Simulation summary

## aminated m-HfO2(001) slab carrying bridge-bonded NH2 (3.8 nm⁻²) and bridge-bonded OH (3.8 nm⁻²), reaction N-H* + HfCl4 → N-HfCl3* + HCl at a full inhibitor layer of aniline (bound by aniline + NH2* → C6H6N* + NH3; 3.8 per nm²), less one molecule per cell,, 1.06 nm² cell, gas at 10 Pa
transition-state theory on optB88-vdW//r2SCAN+rVV10 results
remark: not checked against measurements; the slab has a lower form; with estimated vibrations
log10 of the site-normalised net rate (s⁻¹) at 150 °C, parallel reactions not considered: -3.6
log10 of the site-normalised net rate (s⁻¹) at 250 °C, parallel reactions not considered: -0.4
log10 of the site-normalised net rate (s⁻¹) at 350 °C, parallel reactions not considered: 1.6

## clean TiN(100) surface, reaction Ru(tmm)(CO)3 → Ru(tmm)(CO)2* + CO* (Ru(tmm)(CO)3 = tricarbonyl(trimethylenemethane)ruthenium) at a full inhibitor layer of octylphosphonic acid (bound by OctPO3H2 → PC8H18O3* + ½ H2; 5.0 per nm²), less one molecule per cell,, 1.78 nm² cell, gas at 10 Pa
transition-state theory on r2SCAN+rVV10 results
remark: not checked against measurements; from a constrained structure, not a true saddle; its electronic state is in doubt; with estimated vibrations
activation energy for reaction out of the adsorbed state from the Arrhenius equation at 250 °C: 3.42 eV
log10 A (s⁻¹), reaction from the adsorbed state, 250 °C: 11.3
base-10 logarithm of the unimolecular rate constant from the adsorbed state in s⁻¹ at 250 °C: -21.6

## dehydrated surface of amorphous SiO2 bearing strained, exposed Si centers and 1.4 free OH groups per square nanometer, bis(ethylcyclopentadienyl)ruthenium adsorbed on a full inhibitor layer of butanethiol (bound by BuSH → C4H9S* + H*; 0.7 per nm²), 1.45 nm² cell, gas at 10 Pa
transition-state theory on optB88-vdW//r2SCAN+rVV10 results
remark: not checked against measurements; one patch of a glass that a learned potential made; the slab has a lower form; with estimated vibrations
base-10 logarithm of the equilibrium fractional coverage of the intact adsorbate at 250 °C, without reactions: -4.2

## 0.25 ML O(hcp)/Ru(0001) in the (2×2) phase, reaction Hf(NMe2)4 → C8H23HfN4* + H* (by C-H scission, on the surface's metal atoms; Hf(NMe2)4 = tetrakis(dimethylamido)hafnium) at a full inhibitor layer of (dimethylamino)trimethylsilane (bound by SiMe3(NMe2) → SiC3H9* + C2H6N*; 1.1 per nm²), less one molecule per cell,, 1.76 nm² cell, gas at 10 Pa
transition-state theory on rev-vdW-DF2//r2SCAN+rVV10 results
remark: not checked against measurements; assumes that the H is carried off; with estimated vibrations
log10 of the site-normalised net rate (s⁻¹) at 150 °C, parallel reactions not considered: 4.0
log10 of the site-normalised net rate (s⁻¹) at 250 °C, parallel reactions not considered: 4.1
log10 of the site-normalised net rate (s⁻¹) at 350 °C, parallel reactions not considered: 4.0

## clean W(110) surface, tricarbonyl(cycloheptatriene)molybdenum adsorbed on a full inhibitor layer of butanal (bound by butanal → C4H7O* + ½ H2; 4.0 per nm²), 1.48 nm² cell
transition-state theory on optB88-vdW//r2SCAN+rVV10 results
remark: not checked against measurements; with estimated vibrations
lg(k_des/s⁻¹), molecular desorption, T = 150 °C: 10.8
lg(k_des/s⁻¹), molecular desorption, T = 250 °C: 12.2
lg(k_des/s⁻¹), molecular desorption, T = 350 °C: 13.1